Computed values

Within DLPNO-CCSD(T)/CBS//B3LYP-D4 plus ωB97M-V/SMD solvation, the aqueous cleavage of the Si-Si bond of Si(OH)3-SiH2SiH3 (a cluster model of silicon) by OH⁻ (3 further explicit waters, etchant at 1 mol/L, associative path) (remark: this method missed its lab check) is found to have a Gibbs energy of the reactant complex relative to the separated reactants (25 °C) of -16.9 kJ/mol, a Gibbs energy of the first transition state relative to the separated reactants (Si-O forms, 25 °C) of 36.5 kJ/mol, a Gibbs energy of the first intermediate relative to the separated reactants (adduct, 25 °C) of 5.6 kJ/mol, a Gibbs energy of the second transition state relative to the separated reactants (Si-Si breaks, 25 °C) of 16.1 kJ/mol, a Gibbs energy of the second intermediate relative to the separated reactants (with the bond broken and a new group on the center, 25 °C) of -28.9 kJ/mol and a Gibbs energy of the third transition state relative to the separated reactants (H transfer, 25 °C) of -16.1 kJ/mol.

The reaction Se-Se + HCl → Se-Cl + H-Se of one molecule with one Se-Se bond in As2Se3 with an amorphous structure (d(Se–Se) = 2.35 Å for a single typical bond, attacked Se: 1 Se, 1 As, leaving Se: 1 Se, 1 As, 103° to the bond) was studied in r²SCAN on r²SCAN+rVV10 geometries (remark: the same calculation in r2SCAN+rVV10 missed its lab check on reaction energies; a learned potential made the glass), where its reaction energy (from the free gas and the empty glass, negative if favourable) equals 1.33 eV.

Br_{Si} in diamond cubic Si (q = +2, 1 unpaired spin, defect density 1e20 cm⁻³, without phonon-carrier scattering) was studied in r²SCAN + T-matrix and Boltzmann transport (remark: this method missed its lab check on dopants that give free carriers; leaves out scattering by the defect's spin or reorientation; rough, as an atom is too loosely held to be harmonic), where its mean phonon-defect scattering rate from the mass change alone (1 THz) equals 0.099 ns⁻¹, its mean phonon-defect scattering rate from the mass change alone (1.5 THz) equals 0.61 ns⁻¹, its mean phonon-defect scattering rate from the mass change alone (2 THz) equals 2.7 ns⁻¹, its mean phonon-defect scattering rate from the mass change alone (3 THz) equals 60 ns⁻¹, its mean phonon-defect scattering rate from the mass change alone (4 THz) equals 89 ns⁻¹ and its mean phonon-defect scattering rate from the mass change alone (6 THz) equals 44 ns⁻¹.

Within rev-vdW-DF2, the reaction Al(N(CH3)2)2* → Al(N(CH3)2)* + N(CH3)2* on Al/Rh-terminated RhAl(110) precovered with 11.9 Al per nm² (surface cell area 1.01 nm²) is found to have a Al-N distance in the transition state (breaking bond) of 2.99 Å, a magnitude of the transition state's imaginary frequency (rigid slab) of 136 cm-1, a net Bader charge on the adsorbate in the transition state of -1.09 e and a zero-point correction to the forward barrier of -0.05 eV.

K on Dy's site in Dy2O3 (Ia-3) (on the 8a site with 6 O neighbours at a mean 2.28 Å) was studied in r2SCAN, where its unpaired electrons outside 4f shells (charge -1) equals 1 and its unpaired electrons outside 4f shells (charge -2) equals 0.0.

Within r²SCAN+rVV10, monoclinic (P21/c) ZrO2 with Sr on 6.25% of the cation sites and Nb on 12.5% of the cation sites (stress-free, one quasi-random Zr26Nb4Sr2O64 cell) (remark: not checked against measurements) is found to have a shortest edge of the pseudocubic cell of 5.142 Å, a middle edge of the pseudocubic cell of 5.242 Å and a longest edge of the pseudocubic cell of 5.283 Å.

Within r²SCAN with semicore states, an O atom (bonded to 2 In and 1 Ga at 1.84 to 2.17 Å) (the lower in coupling of 2 such) in non-crystalline In–Ga–Zn oxide with [In]:[Ga]:[Zn] = 4:1:1 (melt-quench model no. 6, without defects) (remark: such values missed their lab check; a learned potential made the glass) is found to have a quadrupole coupling C_Q of ¹⁷O of 4.82 MHz.

Within rev-vdW-DF2, an ordered monolayer of the carboxylic acid C11H5F17O2 (R-COOH → RCOO* + ½ H2, R = 1H,1H,2H,2H-perfluorodecyl) on bare CoSi2(111), ending in a Si-Co-Si trilayer (Γ = 2.73 molecules nm⁻², 1/cell) (remark: not checked against measurements) is found to have a reaction energy per molecule (from the uncoated surface and the gas, negative if favourable) of -1.55 eV, a reaction energy per area (from the uncoated surface and the gas, negative if favourable) of -4.2 eV/nm² and a work function of the uncoated surface of 5.31 eV.

Within HSE06 at r²SCAN's lattice, Al on Si's site next to interstitial F in α-quartz SiO2 (P3221) (charge -1, C1 symmetry, atom: the defect's Al, with 4 O as neighbours) is found to have a single-atom (Einstein) wavenumber (stiffest axis, with all other atoms held) of 619 cm-1.

Interstitial C (charge 0; 0.9 Å into the 4H-SiC from the interface; nearest its centre are C at 0.0 Å, C at 1.4 Å and C at 1.5 Å) in a stack of SiO2 on 4H-SiC(1-100) was studied in PBEsol on HSE06 geometries (remark: atoms' shifts narrowly missed their lab check; one small model of the interface; includes a wider rearrangement of the stack; atoms move off their sites), where its initial-state C 1s binding-energy shift caused by the defect (one atom 1.4 Å from the defect's centre) equals -0.78 eV, its initial-state C 1s binding-energy shift caused by the defect (one atom 1.5 Å from the defect's centre) equals 0.82 eV, its initial-state C 1s binding-energy shift caused by the defect (one atom 1.6 Å from the defect's centre) equals 0.95 eV, its initial-state Si 2p binding-energy shift caused by the defect (one atom 2.5 Å from the defect's centre) equals 0.01 eV, its initial-state Si 2p binding-energy shift caused by the defect (one atom 2.6 Å from the defect's centre, the lower in value of 2 sorts there) equals -0.46 eV and its initial-state Si 2p binding-energy shift caused by the defect (one atom 2.6 Å from the defect's centre, the higher in value of 2 sorts there) equals 0.03 eV.

Within DD-RSH-CAM, Fe_{Li} in LiNbO3-type LiTaO3 (remark: this method missed its lab check on levels) is found to have a zero phonon line (hole capture at charge +1) of 4.25 eV, a relaxation energy (hole capture at charge +1) of 1.18 eV, a mean phonon energy (hole capture at charge +1) of 72 meV, a lower bound on the Huang Rhys factor (hole capture at charge +1) of 16.6, a classical barrier to nonradiative capture (hole capture at charge +1) of 1.99 eV and an emission peak if radiative (hole capture at charge +1) of 3.07 eV.

An O atom (bonded to 1 In and 2 Ga; 2.99 Å from the defect) at interstitial H (charge -1; as a hydroxyl; nearest metals Ga at 2.5 Å, Ga at 2.5 Å, Ga at 2.7 Å, Ga at 2.9 Å and Zn at 2.9 Å) in non-crystalline In–Ga–Zn oxide with [In]:[Ga]:[Zn] = 1:4:1 was studied in r2SCAN (remark: not checked against measurements; a learned potential made the glass; metals trap two of the electrons, and in HSE06 such forms are almost never as stable as charge +1; includes a lasting rearrangement of the glass; without the cell's charged background, about 0.2 eV higher per unit of positive charge; with the core hole its sign may differ), where its initial-state O 1s binding-energy shift (relative to its element's mean in the defect-free film) equals -0.75 eV and its initial-state O 1s binding-energy shift (relative to the same atom without the defect) equals -0.44 eV.

the aqueous [Co(C2H3O2)(OH)(H2O)4]⁺ ion (octahedral, singlet, ligand bound by 1 carboxyl O; ligand, in any protonation state: acetate) was studied in ωB97M-V/SMD//B3LYP-D4 with no outer waters, where its intrinsic atomic orbital charge on Co equals 1.47 e, its intrinsic atomic orbital charge on the acetate ligand equals -0.55 e, its mean intrinsic atomic orbital charge per water ligand equals 0.16 e, its intrinsic atomic orbital charge on the hydroxide ligand equals -0.55 e and its intrinsic atomic orbital charge on the most positive H equals 0.447 e.

Mg on Al's site next to Zn on Al's site in wurtzite AlN (P63mc) (charge 0, spin 1, about Cs symmetry, nucleus: Zn with 4 N at 1.93 to 2.13 Å, part of the defect, 2.06 Å from the atom with the most spin) was studied in DD-PBE0 on HSE06 geometries (remark: the isotropic part lacks core polarization), where its isotropic ⁶⁷Zn hyperfine coupling a equals -61.4 MHz and its axial ⁶⁷Zn hyperfine coupling b (A∥ = a + 2b) equals 3.86 MHz.

Ti_{Ga} in zinc-blende GaAs (charge state -1, 2 unpaired electrons, free-carrier scattering neglected) was studied in r²SCAN + T-matrix and Boltzmann transport (remark: this method missed its lab check on dopants that give free carriers; the defect's scattering is probably a little low; leaves out scattering by the defect's spin or reorientation), where its lattice thermal conductivity at 300 K (1e17 defects/cm³) equals 42.5 W/(m K), its lattice thermal conductivity at 300 K (1e18 defects/cm³) equals 42.3 W/(m K), its lattice thermal conductivity at 300 K (1e19 defects/cm³) equals 40.1 W/(m K), its lattice thermal conductivity at 300 K (1e20 defects/cm³) equals 29.3 W/(m K) and its lattice thermal conductivity at 300 K (1e21 defects/cm³) equals 13.4 W/(m K).

Within harmonic transition-state theory on RPBE//rev-vdW-DF2, the reaction Ir(EtCp)(chd)* + O* → Ir(cyclo[CH2CHCHCHCHCH])(EtCp)* + OH* on Ir(100) (chd: 1,3-cyclohexadiene) (remark: an adsorbed state has a lower form, perhaps behind a barrier; a lower path, on which other bonds change too, may exist) is found to have a log10 of the forward rate constant in s⁻¹ (200 °C, per site at unit coverages) of -2.6, a log10 of the forward rate constant in s⁻¹ (300 °C, per site at unit coverages) of 0.0 and a log10 of the forward rate constant in s⁻¹ (400 °C, per site at unit coverages) of 1.8.